Computed values

formula, system, theory, remark, Ni-C bond length in the transition state (breaking bond) [angstrom], "ν‡ (magnitude of the imaginary frequency, fixed slab) [cm⁻¹]", q_Bader(ads) at the TS [e], "ZPE correction to Ea,fwd [eV]"
"surface Ni(CH2CHCH2)2 splitting into Ni(CH2CHCH2) and CH2CHCH2, all adsorbed, on Al/Ni-terminated NiAl(110) precovered with 5.3 C2H5 per nm²", lateral cell area: 0.94 nm², rev-vdW-DF2, "the layer has a lower arrangement that the search missed; the layer rearranges into a higher form than its reference, and a lower one may exist", 2.60, 76, -1.07, -0.03